Computed values

According to SevenNet-0 (machine-learned potential), MgSnCl₆ (R3̄, no. 148) has an energy of formation of -1.29 eV/atom.

At the MACE-MPA-0 (machine-learned potential) level, Zr₃MoCN₃ (P4/mmm, no. 123) shows an energy of formation of -1.24 eV/atom.